First-principles data

We ran r²SCAN+rVV10 on Ba2IrZn (R3m) and found that its formation energy is -0.3 eV/atom.
When Cu3In2AlSe6 (C2) is calculated with HSE06 hybrid DFT, the computed least direct gap is 1.24 eV, the density is 5.34 g/cm³ and the energy above competing phases is 4 meV/atom.
We ran r2SCAN meta-GGA on trigonal Ca6N3I2Br (P-3m1) and found that its electronic permittivity by r2SCAN is 4.95.
We ran r²SCAN+rVV10 on orthorhombic PtCaO3 (Cmcm) and found that its net magnetic moment is 0.0 μB/atom.
We ran Boltzmann equation in r²SCAN on rhombohedral Sc2SiTe (R-3m) (remark: without scattering by electrons; metallic, and in good metals electrons carry most of the heat; the lattice part leaves out scattering by electrons, so may be too high) and found that its electronic thermal conductivity by Wiedemann Franz at 300 K (r2SCAN) is 34.00 W/(m K), its ratio of the lattice thermal conductivity in r2SCAN at 300 K in the best direction to that in the worst is 1.03, its lattice thermal conductivity in r2SCAN at 300 K in the worst direction is 8.75 W/(m K) and its mean lattice thermal conductivity at 300 K by the Boltzmann equation in r2SCAN is 8.94 W/(m K).
When monoclinic SnCdCu2Te2S2 (C2) is calculated with HSE06 hybrid DFT, the computed least direct gap is 0.97 eV, the computed band gap with spin-orbit coupling is 0.85 eV, the density is 5.48 g/cm³ and the energy above competing phases is 26 meV/atom.
We ran r2SCAN meta-GGA on the (001) face of tetragonal Bi2ZnCa (I4/mmm) and found that its surface energy is 0.7 J/m2.
We ran r²SCAN+rVV10 on the (111) face of cubic HgReTi2 (Fm-3m) and found that its surface energy is 2.2 J/m2.
We ran HSE06 hybrid DFT on Sc2UO6 (P42/mnm) and found that its computed least direct gap is 3.86 eV.
We ran r2SCAN meta-GGA on orthorhombic BePr2CaO5 (Pna2_1) and found that its density is 6.07 g/cm³ and its energy above competing phases is -17 meV/atom.
When NiAs-type NiTe (P63/mmc) is calculated with r²SCAN+rVV10, the formation energy is -0.2 eV/atom. In experiments on it, the formation enthalpy is -38 kJ/mol (298 K).
We ran r2SCAN meta-GGA on the (101) face of orthorhombic Cd6Mg5 (Cmmm) and found that its work function is 3.9 eV.
We ran perturbation theory (r²SCAN) on monoclinic In3BiS6 (P2_1/m) and found that its electronic permittivity, as AMSET was given it is 8.4.
We ran r²SCAN+rVV10, from the optical spectrum on orthorhombic ZnTi3N (Cmcm) and found that its plasma energy of the free electrons is 3.29 eV.
When Mg2Zn3Al (R-3m) is calculated with r2SCAN meta-GGA, the volume is 17 Å³/atom.
We ran an optimally tuned hybrid with spin-orbit coupling on monoclinic AlIn2P3 (Cc) and found that its computed band gap is 2.3 eV.